{"formula": "aqueous conversion of [Zr(C4H3O6)(OH)(H2O)3] (pentagonal bipyramidal, singlet, ligand bound by 1 alcohol O and 2 carboxyl O, protonated at alcohol O) to [Zr(C4H4O6)(OH)2(H2O)2] (octahedral, singlet, ligand bound by 2 carboxyl O, protonated at alcohol O ×2)", "case": "balanced by liquid water; ligand, in any protonation state: L-tartrate", "xc": "r2SCAN-D4/SMD//B3LYP-D4 with no outer waters", "remark": "not checked against measurements", "standard Gibbs free energy change at 25 °C [kJ mol⁻¹]": 6.5}